Co2NCl [P3m1] was studied in GGA-PBEsol (remark: doubtful), where its density of states within about 0.2 eV of the Fermi level equals 1.043 states/eV per atom, its mean Fermi velocity equals 1.309 10⁵ m/s, its spin polarisation near the Fermi level equals -37.84 % and its largest spin moment on one atom equals 1.624 μB.
Within GGA-PBEsol, Co2Pt3Ni [C2/m] (-1.5% biaxial strain in the (001) plane) is found to have a calculated band gap of 0.00 eV.
Within GGA-PBEsol, AgAsAuK4Sb [Cm] (-0.75% isotropic strain within the (001) plane) is found to have a lattice constant a of 7.820 Å, a lattice constant b of 10.11 Å, a lattice constant c of 6.206 Å, a density of 4.452 g/cm³, a mean distance to the nearest neighbour of 2.968 Å and a shortest distance from Ag to its first shell of neighbours of 2.521 Å.
C6Nb3TaV2 [C2/m] (+1.6% uniaxial deformation along [010]) was studied in GGA-PBEsol, where its lattice constant a equals 10.13 Å, its lattice constant b equals 3.133 Å, its lattice constant c equals 8.686 Å, its density equals 8.440 g/cm³, its mean distance to the nearest neighbour equals 2.136 Å and its shortest distance from Nb to its first shell of neighbours equals 2.171 Å.
Within LDA, N2TaW [Pmm2] (+3% isotropic strain within the (010) plane) is found to have a density of states within about 0.2 eV of the Fermi level of 0.441 states/eV per atom and a mean Fermi velocity of 4.769 10⁵ m/s.
Within HSE03, an ultrathin sheet of Se2Sn (keeping the SnS2 lattice) is found to have a calculated smallest direct gap of 1.585 eV.
CNbPbSn [P3m1] was studied in PET-MAD-S 1.6 (machine-learned potential), where its volume equals 21.1 Å³/atom.
Ca2O6TeZr [C2/m] was studied in GGA-PBEsol, where its calculated smallest direct gap equals 2.091 eV.